Pm-3m ZrIr3(110) on a F-43m BP(110) substrate by r2SCAN+rVV10 → shortest interatomic distance across the interface 2.08 Å, interface dipole (ID) -0.711 eV
Fm-3m GeTe(100) on Fd-3m Ge(100) by r2SCAN+rVV10 → shortest interatomic distance across the interface 2.44 Å, interface dipole (ID) 0.0336 eV
Pm-3n Nb3Sn(100) on a Pnna GeAsSe(001) substrate by r2SCAN+rVV10 → shortest interatomic distance across the interface 2.52 Å, interface dipole (ID) -1.81 eV
I4/mmm Mn2Au(110) on a R-3m GaGeTe(0001) substrate by r2SCAN+rVV10 → shortest interatomic distance across the interface 2.77 Å, interface dipole (ID) 0.752 eV
Pm-3m VIr3(111) on Cmc21 Si2N2O(110) by r2SCAN+rVV10 → shortest interatomic distance across the interface 2.16 Å, interface dipole (ID) 0.274 eV
Fm-3m Ir(111) on a Fm-3m ScN(100) substrate by r2SCAN+rVV10 → shortest interatomic distance across the interface 2.19 Å, interface dipole (ID) 2.24 eV
Pnma Ca2SiO4(010) on P-6c2 BaTiSi3O9(11-20) by r2SCAN+rVV10 → shortest interatomic distance across the interface 1.64 Å, interface dipole (ID) -2.27 eV
P63/mmc Tl(0001) on P21/c ZrO2(110), fit 2 by r2SCAN+rVV10 → shortest interatomic distance across the interface 2.52 Å, interface dipole (ID) 0.288 eV
Fm-3m PtIn2(110) on P212121 GeF2(011) by r2SCAN+rVV10 → shortest interatomic distance across the interface 2.42 Å, interface dipole (ID) 0.0585 eV
Pnma IrSi(010) on P-3m1 CaCd2P2(10-11) by r2SCAN+rVV10 → shortest interatomic distance across the interface 2.16 Å, interface dipole (ID) 1.66 eV
P63/mmc Tb(0001) on P63mc ZnO(10-10) by r2SCAN+rVV10 → shortest interatomic distance across the interface 2.32 Å, interface dipole (ID) -0.706 eV
Fd-3m TiW(110) [bcc (110)] on Fd-3m Ag2MoO4(110) by r2SCAN+rVV10 → shortest interatomic distance across the interface 1.92 Å, interface dipole (ID) -0.380 eV